DFT results

ZrCuSiP (space group No. 129) by PET-OMAD-S (machine-learned potential) -> formation energy -0.82 eV/atom
Hf3Zr3CN (space group No. 149), periodic 2/2 multilayer by LDA (remark: doubtful: it includes the strain energy of another functional's geometry) -> formation energy -0.77 eV/atom
RuBi (space group No. 62) by PBEsol -> formation energy 0.35 eV/atom
Fe2Pt2NiAuCu2 (space group No. 115), periodic 1/1 multilayer by r²SCAN -> formation energy -0.17 eV/atom
HgGeBiSb (space group No. 81), periodic 2/2 multilayer by PBEsol -> formation energy 0.15 eV/atom
CuRuAl2 (space group No. 123), periodic 1/1 multilayer by LDA (remark: doubtful: it includes the strain energy of another functional's geometry) -> formation energy -0.51 eV/atom
Mo2RhCo (space group No. 139) by HSE06 -> formation energy 0.13 eV/atom
BiInAs2 (space group No. 160) by PET-OMAD-S (machine-learned potential) -> formation energy 0.03 eV/atom